Calculated properties

crystal & case & theory & remark & result \\
\hline
amorphous In-Ga-Zn-O (In:Ga:Zn = 1:1:4) & Ga atom (bonded to 4 O; 3.77 Å from the defect) at interstitial H (charge +1; as a hydroxyl; nearest metals Zn at 2.5 Å, Zn at 2.5 Å, In at 2.6 Å, Zn at 2.7 Å and In at 2.7 Å) & HSE06 on r2SCAN geometries & such values missed their lab check; a learned potential made the glass; includes a lasting rearrangement of the glass & ⁷¹Ga quadrupolar coupling constant C_Q 16.5 MHz \\
amorphous InGaZnO4 of low density (5.24 g/cm³) & Ga atom (neighbours O at 1.81, 1.85, 1.86 and 1.87 Å; nearest metal Zn at 2.99 Å; 2.36 Å from the defect) at interstitial H (charge +1; as a hydroxyl; nearest metals Ga at 2.4 Å, Zn at 2.4 Å, In at 3.1 Å, Ga at 3.3 Å and Ga at 3.3 Å) & LAK on r2SCAN geometries & such values missed their lab check; a learned potential made the glass & ⁷¹Ga quadrupolar coupling constant C_Q -14.4 MHz; electric field gradient asymmetry parameter 0.75 \\
amorphous In-Ga-Zn-O (In:Ga:Zn = 4:1:1) & Ga atom (bonded to 4 O; to 5 O without the defect; 2.31 Å from the defect) at an O vacancy (charge +2; the missing O was bonded to 2 In, 1 Ga and 1 Zn; nearest metals Ga at 2.3 Å, In at 2.3 Å, In at 2.5 Å, Zn at 2.7 Å and In at 3.6 Å) & LAK on r2SCAN geometries & such values missed their lab check; a learned potential made the glass; includes a lasting rearrangement of the glass & ⁷¹Ga quadrupolar coupling constant C_Q -8.1 MHz \\
amorphous In-Ga-Zn-O (In:Ga:Zn = 3:1:1) & Ga atom (bonded to 4 O at 1.80 to 1.94 Å), no defects, quench #2 & LAK on r2SCAN geometries & such values missed their lab check; a learned potential made the glass & ⁷¹Ga quadrupolar coupling constant C_Q 24.7 MHz \\
amorphous Ga2O3 & Ga atom (with a share of the trapped electrons; neighbours O at 1.87, 2.00, 2.02 and 2.16 Å; nearest metal Ga at 2.40 Å; 3.44 Å from the defect) at interstitial H (charge -1; as a hydroxyl; nearest metals Ga at 2.5 Å, Ga at 2.5 Å, Ga at 2.6 Å, Ga at 2.7 Å and Ga at 2.7 Å) & LAK on r2SCAN geometries & such values missed their lab check; a learned potential made the glass; metals trap two of the electrons, and in HSE06 such forms are almost never as stable as charge +1; includes a lasting rearrangement of the glass & ⁷¹Ga quadrupolar coupling constant C_Q -42.5 MHz; electric field gradient asymmetry parameter 0.30 \\
amorphous Ga-Zn-O with Ga:Zn = 2:1 & Ga atom (bonded to 5 O at 1.91 to 1.99 Å), no defects, quench #2 & LAK on r2SCAN geometries & such values missed their lab check; a learned potential made the glass; the sign means little, as η is near 1 & ⁷¹Ga quadrupolar coupling constant C_Q -9.9 MHz \\
amorphous In-Ga oxide (In:Ga = 1:1) & Ga atom (bonded to 4 O; to 5 O without the defect; 2.29 Å from the defect) at an O vacancy (charge +2; the missing O was bonded to 3 In and 1 Ga; nearest metals In at 2.2 Å, Ga at 2.3 Å, In at 2.5 Å, In at 2.6 Å and Ga at 3.8 Å) & LAK on r2SCAN geometries & such values missed their lab check; a learned potential made the glass & ⁷¹Ga quadrupolar coupling constant C_Q 13.2 MHz \\
amorphous In-Ga-Zn-O (In:Ga:Zn = 1:2:1) & Ga atom (bonded to 4 O; 3.73 Å from the defect) at an O vacancy holding two H (charge 0; as two H on metals; the missing O was bonded to 1 In, 2 Ga and 1 Zn; nearest metals Zn at 1.9 Å, Ga at 2.0 Å, In at 2.2 Å, Ga at 3.0 Å and Ga at 3.2 Å) & r2SCAN meta-GGA & such values missed their lab check; a learned potential made the glass; includes a lasting rearrangement of the glass & ⁷¹Ga quadrupolar coupling constant C_Q 39.0 MHz; electric field gradient asymmetry parameter 0.28 \\